- cobalt nickel silicide CoNi2Si6 (space group P-3m1): r2SCAN mass density 5.01 g/cm3, E_hull (compound itself excluded from the hull) -10 meV atom⁻¹, cohesive energy Ec 5.08 eV per atom, electronic DOS g(EF) 0.12 per eV per atom
- Mg4S5Cl6 (space group P-1): r2SCAN mass density 1.93 g/cm3, E_hull (compound itself excluded from the hull) 56 meV atom⁻¹, cohesive energy Ec 3.43 eV per atom
- ruthenium niobium oxide Ru2Nb3O10 (space group P42/mnm): SCAN mass density 6.31 g/cm3, electronic DOS g(EF) 0.19 per eV per atom
- stannite CdAg2GeSe4: r2SCAN mass density 5.63 g/cm3, E_hull (compound itself excluded from the hull) 10 meV atom⁻¹, cohesive energy Ec 2.97 eV per atom
- Al3GaAuCu3O8 (space group R-3m): r2SCAN mass density 6.64 g/cm3, E_hull (compound itself excluded from the hull) 42 meV atom⁻¹, cohesive energy Ec 5.26 eV per atom
- zinc beryllium oxide ZnBeO2 (space group Pna21): r2SCAN mass density 4.90 g/cm3, E_hull (compound itself excluded from the hull) 27 meV atom⁻¹
- Rh-Bi compound RhBi6 (space group R-3m): r²SCAN+rVV10 mass density 10.29 g/cm3, E_hull (compound itself excluded from the hull) 98 meV atom⁻¹, cohesive energy Ec 3.02 eV per atom, electronic DOS g(EF) 0.34 per eV per atom
- tantalum tungsten molybdenum nitride Ta3W12MoN24 (space group P-31m): r2SCAN mass density 11.94 g/cm3, E_hull (compound itself excluded from the hull) -7 meV atom⁻¹, cohesive energy Ec 6.71 eV per atom, electronic DOS g(EF) 0.14 per eV per atom